formula; system; theory; remark; decadic logarithm of the rate coefficient in s⁻¹ for reaction out of the adsorbed state at 250 °C
clean (100)-oriented TiN surface; "reaction [C2H5O]* + Ru(chd)(CO)3 → [C2H5O]Ru(chd)(CO)2* + CO (Ru(chd)(CO)3 = tricarbonyl(1,3-cyclohexadiene)ruthenium) at a full inhibitor layer of ethanol (bound by EtOH → C2H5O* + ½ H2; 6.7 per nm²), A = 1.78 nm², P = 10 Pa"; transition-state theory on rev-vdW-DF2//r2SCAN+rVV10; "not checked against measurements; from a constrained structure, not a true saddle; its electronic state is in doubt; with estimated vibrations"; -43.8
amorphous SiO2 with 4.1 OH per nm²; "reaction O-[C3H9Si]* + Si(OH)(OtBu)3 → O-Si(OtBu)3* + [C3H9Si]OH (Si(OH)(OtBu)3 = tris(tert-butoxy)(hydroxy)silane) at a full inhibitor layer of (dimethylamino)trimethylsilane (bound by SiMe3(NMe2) + H* → SiC3H9* + C2H7N; 2.8 per nm²), 1.45 nm² cell, gas at 10 Pa"; transition-state theory on HSE06-D3(BJ)//r2SCAN+rVV10; "not checked against measurements; from a constrained structure, not a true saddle; one patch of a glass that a learned potential made; the slab has a lower form; with estimated vibrations"; -24.5
amorphous HfO2 with 6.7 OH/nm²; "reaction Hf(NMe2)4 → HfC8H24N4(H)* (in which the surface's O-H bond parts, with what it took from the surface in brackets; Hf(NMe2)4 = tetrakis(dimethylamido)hafnium) at a full inhibitor layer of 1,2-ethanedithiol (bound by ethanedithiol + OH* → C2H5S2* + H2O; 3.3 per nm²), A = 1.19 nm², P = 10 Pa"; transition-state theory on ωB97M-V//r2SCAN+rVV10; "not checked against measurements; one patch of a glass that a learned potential made; with estimated vibrations"; 4.8
amorphous-like RuO2 layer on Ru(0001) with 3.8 surface OH per nm² (modelling Ru's native oxide); "reaction O-H* + Ru(EtCp)2 → O-Ru(EtCp)* + EtCpH (Ru(EtCp)2 = bis(ethylcyclopentadienyl)ruthenium) at a full inhibitor layer of butanethiol (bound by BuSH + OH* → C4H9S* + H2O; 3.8 per nm²), less one molecule per cell,, A = 1.57 nm², P = 10 Pa"; transition-state theory on rev-vdW-DF2//r2SCAN+rVV10; "not checked against measurements; a spectator ligand has slipped on or left its metal; an unconfirmed saddle; its electronic state is in doubt; one patch of a glass that a learned potential made; the reference layer relaxed to a lower form; with estimated vibrations"; -21.7